SiH2Cl on the N(CH3)2-modified Mo3Si(110) slab (silicon termination, initial N(CH3)2 surface density 3.7 per nm²), in-plane cell area 1.35 nm² / rev-vdW-DF2 (remark: the layer rearranges into a higher form than its reference, and a lower one may exist; the search may have missed a lower arrangement of the layer) / smallest bond length between Si of the adsorbate and Mo of the surface: 2.49 Å / shortest bond between an Si atom of the adsorbate and an Si atom of the surface: 2.70 Å / smallest bond length between H of the adsorbate and Mo of the surface: 1.86 Å / length of the longest Si-H bond within the adsorbed species: 1.68 Å / internal Si-Cl bond length of the adsorbate: 2.17 Å
SiH3Br/MoSi2(110) (tetragonal phase, Mo/Si-terminated) / rev-vdW-DF2 / smallest bond length between Si of the adsorbate and Mo of the surface: 2.52 Å / smallest bond length between H of the adsorbate and Mo of the surface: 1.81 Å / smallest bond length between Br of the adsorbate and Mo of the surface: 2.73 Å / length of the longest Si-H bond within the adsorbed species: 1.77 Å / internal Si-Br bond length of the adsorbate: 2.62 Å